Calculated properties

We ran G0W0@r2SCAN on Li4Nb3TeO12 (space group P1) and found that its reduction in band dispersion at E_F by G₀W₀ corrections to r²SCAN is -6 %, its r2SCAN+G0W0 occupied QP bandwidth is 0.76 eV and its G_0W_0(r²SCAN) QP spectral weight Z at the Fermi energy is 0.568.